* TbLiGe (P-62m, hexagonal), gold dissolved at low concentration: r²SCAN (remark: it replaces Ge; with a chemical potential of -2.46 eV for the replaced atom) heat of solution from its element -1.84 eV
* Ru2PdGa3 (Cmmm), (110) surface, ending in half a plane of Pd over Ga: r²SCAN outer atoms move out from slab middle (Pd) -0.08 Å
* SrH4P2O4(001) surface (C2/c, monoclinic), top layer HO, then O: r²SCAN+rVV10 outer atoms move out from slab middle (O) -0.13 Å, outer atoms move out from slab middle (H) 0.39 Å
* layered perovskite TiSr2O4, F on the O site, 4e Wyckoff site, (x, y, z) = (0, 0, 0.16): HSE transition level above valence band (+1/0) 3.52 eV, transition level below conduction band (+1/0) 0.00 eV
* C2H2AgClN2S2(001) surface (P212121, orthorhombic), top layer S, then Ag, from the bulk band edges: HSE ionization energy 6.5 eV
* Na3ScF6 (P21/c), (10-1) surface, ending in F over F: r²SCAN outer atoms move out from slab middle (F) -0.28 Å
* Sr3BaO4 (Cmmm, orthorhombic), native Sr interstitial: r²SCAN with HSE06 band edges (remark: further charges may be stable) unpaired electrons (charge +2) 0.00, unpaired electrons (charge +1) 1
* Si, Au–Bi defect pair (Au_Si–Bi_Si): HSE binding energy (positive if they attract) (Au_Si(0) + Bi_Si(+1) → Au_Si–Bi_Si(+1)) 0.24 eV, binding energy (positive if they attract) (Au_Si(-1) + Bi_Si(+1) → Au_Si–Bi_Si(0)) 0.68 eV, binding energy (positive if they attract) (Au_Si(-1) + Bi_Si(0) → Au_Si–Bi_Si(-1)) 1.07 eV